- Mg3YCu3 in P63/m: HSE (remark: doubtful: it includes the strain energy of another functional's geometry) energy of formation -0.13 eV/atom
- Mg₂Ga in R32: GGA-PBEsol energy of formation -0.07 eV/atom; vs observed: Mg2Ga (P-62c): formation enthalpy -35.1 kJ/mol (referred to solid Mg and solid Ga)
- Cu2HgSnSe3S in Cm: HSE (remark: doubtful: it includes the strain energy of another functional's geometry) energy of formation -0.39 eV/atom
- RbMgSbBr6 in P312: r2SCAN+D3(BJ) energy of formation -1.50 eV/atom
- La₄ZnCd₂HgSi₄ in C2: GGA-PBEsol energy of formation -0.57 eV/atom
- Ba₂ZrTiO₆ in Fm-3m: GGA-PBEsol energy of formation -3.34 eV/atom
- titanium triselenide in P2₁/m: r2SCAN+D3(BJ) energy of formation -0.97 eV/atom
- VSnS₄ in C2/m: SevenNet-0 (machine-learned potential) (remark: doubtful: it includes the strain energy of another functional's geometry) energy of formation -0.56 eV/atom
- ScCuSeS in Cm: HSE energy of formation -1.42 eV/atom
- Fe₅Al₄Si in P4/mmm: GGA-PBEsol energy of formation -0.43 eV/atom
- strontium molybdate(IV) in Imma: DFT-LDA (remark: doubtful: it includes the strain energy of another functional's geometry) energy of formation -2.95 eV/atom; vs observed: SrMoO3 (Pm-3m): formation enthalpy -1280 kJ/mol
- Pb6STe4Se in Cm: MACE-MPA-0 (machine-learned potential) energy of formation -0.46 eV/atom